orthorhombic Ho-Zr-Ir compound HoZr3Ir2 (space group Pmc21); r²SCAN; bulk modulus 125 GPa
Ho4OsTe (space group Pnma); r2SCAN+rVV10; bulk modulus 67 GPa
A15 Nb3Pt (space group Pm-3n); GGA-PBEsol; bulk modulus 224 GPa
tetragonal Ti7V16WO32 (titanium vanadium tungsten oxide) (space group I-42m); r2SCAN+U; bulk modulus 180 GPa
Hf2BN (space group Cmcm); GGA-PBEsol; bulk modulus 234 GPa
orthorhombic CdSnAsP (space group I212121); r2SCAN+rVV10; bulk modulus 62 GPa
orthorhombic Li-Rh-Zn compound Li5RhZn2 (space group Pbam); r²SCAN; bulk modulus 40 GPa
Ba3Ir(CN)3 (space group P63/m); r²SCAN; bulk modulus 55 GPa
Mg2O(SO4) (space group C2/m); r2SCAN+rVV10; bulk modulus 63 GPa
monoclinic PdIrO4 (palladium iridium oxide) (space group P2/m); r²SCAN; bulk modulus 198 GPa
tetragonal AgBiOTe (space group P4/nmm); r2SCAN+rVV10; bulk modulus 77 GPa
orthorhombic indium titanate (In2TiO5) (space group Pnma); r2SCAN+rVV10; bulk modulus 188 GPa
cubic Ca5B3N6 (space group Im-3m); r²SCAN; bulk modulus 96 GPa
orthorhombic Sr3In2P4 (strontium indium phosphide) (space group Pnnm); r2SCAN+rVV10; bulk modulus 49 GPa
tetragonal Mg2Cd2Te3Se (space group P-4m2); r²SCAN; bulk modulus 41 GPa
Cs2CaI4 (space group I4/mmm); r²SCAN; bulk modulus 12 GPa
orthorhombic Rb2InGe4As7 (space group Pmn21); r2SCAN+rVV10; bulk modulus 32 GPa
cubic potassium auride (KAu) (space group Pm-3m); r²SCAN; bulk modulus 18 GPa
hexagonal SrZrNi2As2 (strontium zirconium nickel arsenide) (space group P63/mmc); r²SCAN; bulk modulus 105 GPa
layered lithium niobite; r2SCAN+rVV10; bulk modulus 171 GPa
SrP (space group P-62m); r²SCAN; bulk modulus 48 GPa
tetragonal Mn-Ni compound MnNi2 (space group I41/amd); r²SCAN; bulk modulus 174 GPa
KCa(CO3)F (space group P-6m2); r2SCAN+rVV10; bulk modulus 63 GPa
SbTe2Se6 (space group C2/m); r2SCAN+rVV10; bulk modulus 31 GPa